initially bare NiAl(110), after adsorbing 8.7 O per nm², reaction O(g) → O(surface), 0.92 nm² cell by rev-vdW-DF2//r2SCAN+rVV10 (remark: r2SCAN+rVV10 missed its lab check; a rebuilt layer, which a real surface needn't reach; r2SCAN+rVV10's magnetism here may be an artefact) => ΔE_r averaged over coverage from 0 to this value -6.80 eV